## KAgAlF6 (C2)
PBEsol results
D(E) averaged from about 0.2 eV below to about 0.2 eV above EF: 0.704 states/eV per atom
GH: 13.15 GPa
Young's modulus (Voigt–Reuss–Hill average): 34.64 GPa
isotropic Poisson ratio (VRH): 0.317
aggregate compressional wave velocity VP: 3.829 km/s
aggregate shear-wave velocity VS: 1.982 km/s